DFT results

polar orthorhombic (Pca21) ZrO2 with Sc on 12.5% of the cation sites and compensating vacancies on 3.12% of the O sites ((111) film at 0% biaxial strain, one quasi-random Zr28Sc4O62 cell, uniform polarization reversal with oxygen crossing the cation planes, through Pbcm) was studied in DFT-PBEsol (remark: not checked against measurements; the polar phase is strongly distorted), where its energy barrier for polarization reversal equals 164.2 meV per formula unit, its ΔE(reversed − initial), same dopant site occupancy equals 12.8 meV per formula unit and its ½ΔP on switching, c-axis component equals 74.3 μC/cm².

Ca and Nb co-doped wurtzite GaN (25% and 12.5% of cation sites, respectively) (fully relaxed, one Ga30Ca12Nb6N48 SQS, lowest unconstrained polarization switching pathway found for 48 f.u.) was studied in HSE06 on r2SCAN+rVV10 geometries (remark: not checked against measurements), where its energy barrier for polarization reversal equals 47.2 meV per formula unit.